DFT results

praseodymium zirconate [Fd-3m] by HSE06 → crystal density 6.18 g/cm^3, decomposition energy (negative if stable) -39 meV atom⁻¹ [measured: density 6270 kg/m³]
ScRh4In3 [Im-3m], (111) facet by r2SCAN → surface energy per unit area 1.72 J m⁻²
HoGeSi [Cmcm] by r2SCAN → crystal density 7.20 g/cm^3, decomposition energy (negative if stable) 62 meV atom⁻¹, total density of states (TDOS) at EF 0.39 per eV per atom
Ca3YPt4 [I4/mmm], (100) facet by r2SCAN → surface energy per unit area 0.92 J m⁻²
magnesium heptaboride [Imma], C in an interstitial position (C_i) by the study of a defect (r²SCAN, against HSE06's band edges) → defect formation energy for a midgap Fermi level, minimized over the allowed atomic chemical potentials 3.98 eV, midgap interstitial formation energy E_form relative to the elemental phase 3.50 eV
Pt7Au [Fm-3m], H in an interstitial position (H_i) by r2SCAN → Eb of one added H atom -0.37 eV, relaxation volume Ω_rel of an interstitial hydrogen atom 4.2 Å^3, total magnetic moment of the cell with one extra H atom relative to the pristine cell 0.00 Bohr magnetons
Bi4Ta2O11 [P-1], (101) facet by r2SCAN (remark: with the H2O split) → H2O adsorption energy at a metal or metalloid cation site -0.84 eV, E_ads(H2O) − E_ads(NH3) on a metal or metalloid ion -0.08 eV
Hg2InBi5 [Cm], (22-1) facet by r²SCAN+rVV10 → surface energy per unit area 0.46 J m⁻²